Computed values

Crystal  Symmetry  Case  Theory  Result
SrCoO₂  Fmmm  -  DFT-r2SCAN  holes' distance to the next band at their edge 0.44 eV; electrons' least distance to the next band, among the states near their edge 0.23 eV; holes' least distance to the next band, among the states near their edge 0.30 eV
Hg₂Ge₂O₅  C2  -  DFT-HSE06  electronic permittivity 3.22; lowest optical vibration at Γ 30 cm⁻¹; highest vibration at Γ, with the longitudinal shift 947 cm⁻¹
BaGaH₅  R32  -  DFT-PBE  strongest infrared line 717 cm⁻¹; strength of the strongest infrared line 4549 km/mol per formula unit; strength per volume of all the infrared lines 148.62 km/mol per Å³; share of the strongest infrared line in the strength of all 34 %; highest vibration at Γ, without the longitudinal shift 1672 cm⁻¹
TiSe₃  Cmcm  temperature: 600, doping: 21  scattering in proportion to the density of states in r²SCAN with spin-orbit coupling  Seebeck coefficient with 10²¹ electrons per cm³ at 600 K, with scattering in proportion to the density of states -78 μV/K; Seebeck coefficient with 10²¹ holes per cm³ at 600 K, with scattering in proportion to the density of states 57 μV/K